Simulation summary

## TiNbMo (space group I4mm)
r2SCAN results
DOS(E_F): 1.35 per eV per atom

## Pd6Pt2Cu (space group #12)
r2SCAN results
DOS(E_F): 1.23 per eV per atom

## ZrCuSn (space group Pnma)
r2SCAN results
DOS(E_F): 0.38 per eV per atom

## Sr2RhAl3 (space group P63/mmc)
r2SCAN results
DOS(E_F): 0.50 per eV per atom